Computed values

1. tetragonal MnCo3Ga4 (#123), (100) surface plane, top layer half a plane of Ga, then MnCo3: r²SCAN E_vac − EF 4.4 eV
2. tetragonal ZrTiAs (#139), (103) surface plane, top layer Ti, then As: r²SCAN E_vac − EF 3.7 eV
3. tetragonal AuSn3Se2 (#139), (110) surface plane, top layer AuSn3Se2, then AuSn3Se2: r2SCAN+rVV10 E_vac − EF 4.2 eV
4. cubic Ba2ZrTaO6 (#225), (110) surface plane, top layer half a plane of O, then Ba2ZrTaO2: r²SCAN E_vac − EF 2.8 eV
5. Ru6ZnSi5 (Immm), (011) surface, ending in half a plane of Zn over Ru: r²SCAN E_vac − EF 4.3 eV
6. C15 MgCu2, (111) surface plane, top layer half a plane of Cu, then Mg: r²SCAN E_vac − EF 3.5 eV
7. tetragonal ErPt2Si2 (#129), (001) surface plane, top layer Si, then 2 Pt: r²SCAN E_vac − EF 4.6 eV
8. fluorite-type AuGa2, (110) surface plane, top layer AuGa2, then AuGa2: r²SCAN E_vac − EF 4.6 eV
9. LiVS2 (P-3m1), (10-11) surface, ending in half a plane of Li over S: r²SCAN E_vac − EF 4.4 eV
10. Nb6SbTe (Pm-3), (100) surface, ending in Nb2Te over Nb: r²SCAN E_vac − EF 3.7 eV
11. β-Ta2N, (0001) surface plane, top layer N, then 3 Ta: r²SCAN E_vac − EF 5.1 eV
12. tetragonal Er5Au2Bi (#140), (001) surface plane, top layer half a plane of Bi, then 2 Er: r²SCAN E_vac − EF 3.7 eV